| Crystal | System | Theory | Remark | Reaction energy per H2O taken up by the bare film (negative if exothermic) [eV] |
|---|---|---|---|---|
| free-standing (110) slab of tetragonal (P42/nmc) Hf0.5Zr0.5O2 with 6 cation layers | indexed on a 3.6 × 3.6 × 5.2 Å cell, Hf and Zr in alternate planes, with 1 H2O taken up on each face per 26 Å² cell | r2SCAN on r2SCAN+rVV10 geometries | the same calculation in r2SCAN+rVV10 missed its lab check; the bare film is only metastable; it may have no barrier to the lower form; only metastable | -1.908 |